Calculated properties

When cubic SrLaAlGeO6 in F-43m, no. 216 is calculated with DFT-HSE06, the calculated band gap is 5.33 eV.